{"formula": "the reaction Ru(Me-amd)2(CO)2* → Ru(CH3NC(CH3)NCH2)(Me-amd)(CO)2* + H* on Ru(0001) precovered with 5.7 NH per nm²", "case": "1.59 nm² cell, Me-amd: N,N'-dimethylacetamidinate", "xc": "rev-vdW-DF2", "remark": "this method missed its lab check on clean surfaces' barriers; the clean surface was searched harder than the layer", "energy of the transition state less that on the clean surface, both relative to the gas [eV]": 1.38}
{"formula": "the reaction N2H4* + F* → NH2NH* + HF* on Rh(111) precovered with 9.9 F per nm²", "case": "1.01 nm² cell", "xc": "optB88-vdW//rev-vdW-DF2", "remark": "the same calculation in rev-vdW-DF2 missed its lab check on clean surfaces' barriers; it binds differently on the clean surface", "energy of the transition state less that on the clean surface, both relative to the gas [eV]": -0.83}